transition-state theory on HSE06-D3(BJ)//r2SCAN+rVV10 gives the reaction Mo(cht)(CO)3 → Mo(cht)(CO)2* + CO (Mo(cht)(CO)3 = tricarbonyl(cycloheptatriene)molybdenum) on model SiOCH: methylated a-SiO2, 2.8 Si-CH3 nm⁻², 1.4 OH nm⁻² (1.45 nm² slab cell, gas phase at 10 Pa) (remark: r2SCAN+rVV10 missed its lab check on sticking probabilities; one patch of a glass that a learned potential made; the slab may have a lower form; with estimated vibrations) a log10 of the site-normalized net reaction rate in s⁻¹ at 150 °C, with competing channels neglected of -12.7, a log10 of the site-normalized net reaction rate in s⁻¹ at 250 °C, with competing channels neglected of -10.6, a log10 of the site-normalized net reaction rate in s⁻¹ at 350 °C, with competing channels neglected of -9.1 and a log10 of the site-normalized net reaction rate in s⁻¹ at 450 °C, with competing channels neglected of -8.0.
transition-state theory on optB88-vdW//r2SCAN+rVV10 gives the reaction O-H* + Ru(cymene)(chd) → O-Ru(chd)(cymene·H)* (Ru(cymene)(chd) = (1,3-cyclohexadiene)(p-cymene)ruthenium) on β-Si3N4(0001) surface with OH and NH densities of 6.0 and 6.0 nm⁻², respectively (1.50 nm² slab cell, gas phase at 10 Pa) (remark: r2SCAN+rVV10 missed its lab check on sticking probabilities; a lower path may exist; the product can fall back, so it assumes a further step that takes 1 s; the saddle may be that of another motion; the slab has a lower form; with estimated vibrations) a log10 of the site-normalized net reaction rate in s⁻¹ at 150 °C, with competing channels neglected of -13.5, a log10 of the site-normalized net reaction rate in s⁻¹ at 250 °C, with competing channels neglected of -14.1, a log10 of the site-normalized net reaction rate in s⁻¹ at 350 °C, with competing channels neglected of -14.4 and a log10 of the site-normalized net reaction rate in s⁻¹ at 450 °C, with competing channels neglected of -14.7.
transition-state theory on HSE06-D3(BJ)//r2SCAN+rVV10 gives the reaction HfCl4 → HfCl3* + Cl* at a full inhibitor layer of iodoethane (bound by EtI → C2H5* + I*; 1.7 per nm²), less one molecule per cell, on amorphous HfO2 with 6.7 OH/nm² (1.19 nm² slab cell, gas phase at 10 Pa) (remark: not checked against measurements; one patch of a glass that a learned potential made; the product can fall back, so it assumes a further step that takes 1 s; with estimated vibrations) a log10 of the site-normalized net reaction rate in s⁻¹ at 150 °C, with competing channels neglected of -14.6, a log10 of the site-normalized net reaction rate in s⁻¹ at 250 °C, with competing channels neglected of -11.6 and a log10 of the site-normalized net reaction rate in s⁻¹ at 350 °C, with competing channels neglected of -9.6.
transition-state theory on r2SCAN+rVV10 gives the reaction MoCl5 → MoCl4* + Cl* at a full inhibitor layer of dichlorodimethylsilane (bound by SiMe2Cl2 + H* → SiC2H6Cl* + HCl; 3.6 per nm²) on amorphous Al2O3 with 7.2 OH/nm² (1.11 nm² slab cell, gas phase at 10 Pa) (remark: not checked against measurements; a surface atom is drawn up, over an unknown barrier; an inhibitor lifts off the surface, over an unknown barrier; from a constrained structure, not a true saddle; includes a rearrangement of the surface; one patch of a glass that a learned potential made; other bonds change too; the final products' energy is unknown; the slab has a lower form; the top may be a constrained point on the way into the layer; with estimated vibrations) a log10 of the site-normalized net reaction rate in s⁻¹ at 250 °C, with competing channels neglected of -32.7, a log10 of the site-normalized net reaction rate in s⁻¹ at 400 °C, with competing channels neglected of -26.0 and a log10 of the site-normalized net reaction rate in s⁻¹ at 550 °C, with competing channels neglected of -21.7.
transition-state theory on r2SCAN+rVV10 predicts that the reaction [C2H3O2]* + Mo(CO)6 → [C2H3O2]Mo(CO)5* + CO at a full inhibitor layer of acetic acid (bound by AcOH → C2H3O2* + ½ H2; 7.4 per nm²) on bare W(110) surface (1.48 nm² slab cell, gas phase at 10 Pa) (remark: not checked against measurements; with estimated vibrations) has a log10 of the site-normalized net reaction rate in s⁻¹ at 150 °C, with competing channels neglected of -13.9, a log10 of the site-normalized net reaction rate in s⁻¹ at 250 °C, with competing channels neglected of -11.7 and a log10 of the site-normalized net reaction rate in s⁻¹ at 350 °C, with competing channels neglected of -10.2.
transition-state theory on rev-vdW-DF2//r2SCAN+rVV10 predicts that the reaction Hf(MeCp)2Me(OMe) → C14H19HfO* + H* (by C-H scission; Hf(MeCp)2Me(OMe) = methoxo(methyl)bis(methylcyclopentadienyl)hafnium) at a full inhibitor layer of butylphosphonic acid (bound by BuPO3H2 → PC4H10O3* + ½ H2; 5.7 per nm²), less one molecule per cell, on bare Ru(0001) surface (1.57 nm² slab cell, gas phase at 10 Pa) (remark: not checked against measurements; a higher saddle may lie on the way; a product has no bond to the surface, and might desorb; an unconfirmed saddle; the reference layer relaxed to a lower form; with estimated vibrations) has a log10 of the site-normalized net reaction rate in s⁻¹ at 150 °C, with competing channels neglected of -33.6, a log10 of the site-normalized net reaction rate in s⁻¹ at 250 °C, with competing channels neglected of -28.0 and a log10 of the site-normalized net reaction rate in s⁻¹ at 350 °C, with competing channels neglected of -24.2.
transition-state theory on optB88-vdW//r2SCAN+rVV10 gives the reaction MoOF4 → MoOF3* + F* at a full inhibitor layer of butanethiol (bound by BuSH → C4H9S* + ½ H2; 5.9 per nm²), less one molecule per cell, on bare Mo(110) surface (1.54 nm² slab cell, gas phase at 10 Pa) (remark: not checked against measurements; from a constrained structure, not a true saddle; the adsorbed precursor is ionized, so this holds only at about one per cell; the inhibitors move aside, over an unknown barrier; the top may be a constrained point on the way into the layer; with estimated vibrations) a log10 of the site-normalized net reaction rate in s⁻¹ at 250 °C, with competing channels neglected of 4.2, a log10 of the site-normalized net reaction rate in s⁻¹ at 400 °C, with competing channels neglected of 4.1 and a log10 of the site-normalized net reaction rate in s⁻¹ at 550 °C, with competing channels neglected of 1.6.
transition-state theory on rev-vdW-DF2//r2SCAN+rVV10 gives the reaction SiPh(OMe)3 → SiPh(OMe)2* + OMe* (SiPh(OMe)3 = trimethoxy(phenyl)silane) on bare Cu(111) surface (1.48 nm² slab cell, gas phase at 10 Pa) (remark: this method missed its lab check on sticking probabilities; the product can fall back, so it assumes a further step that takes 1 s) a log10 of the site-normalized net reaction rate in s⁻¹ at 150 °C, with competing channels neglected of -14.3, a log10 of the site-normalized net reaction rate in s⁻¹ at 250 °C, with competing channels neglected of -14.6, a log10 of the site-normalized net reaction rate in s⁻¹ at 350 °C, with competing channels neglected of -14.7 and a log10 of the site-normalized net reaction rate in s⁻¹ at 450 °C, with competing channels neglected of -14.7.